Calculated properties

crystal  space group  system  method  remark  ΔE_f [eV]
HfTiSe3Te  Pm  neutral Hf vacancy, 24-atom cell, from the pure elements  rVV10  doubtful: the cell, or its vacuum, may be too small for this result  4.95
NbMo2ReS8  Imm2  neutral native Nb interstitial (Nb_i), 24-atom cell, from the pure elements  vdW-DF-cx  doubtful: it includes the strain energy of another functional's geometry  0.41
CoMnO3  R-3  neutral interstitial Li (Li_i), 40-atom cell, from the pure elements  PBEsol  -  -1.49
FeCoAl  P3m1  neutral Fe vacancy (V_Fe) (14-fold site), 36-atom cell, from the pure elements  PET-OMat-S (machine-learned potential)  -  0.87
Ca9Bi3N2  P-3m1  neutral interstitial C (C_i), 28-atom cell, from the pure elements  BLYP  doubtful: it includes the strain energy of another functional's geometry  -1.21
MgCdO2  I-42d  neutral Mg vacancy (V_Mg), 32-atom cell, from the pure elements  AM05  doubtful: it includes the strain energy of another functional's geometry  8.70
Pb10S9Se  C2/m  neutral S vacancy (V_S) (site 3 of 5), 40-atom cell, from the pure elements  LDA  doubtful: it includes the strain energy of another functional's geometry  2.54
Nb3N2  R-3c  neutral interstitial H (H_i), 40-atom cell, Nb-rich  r2SCAN+rVV10  doubtful: it includes the strain energy of another functional's geometry  0.10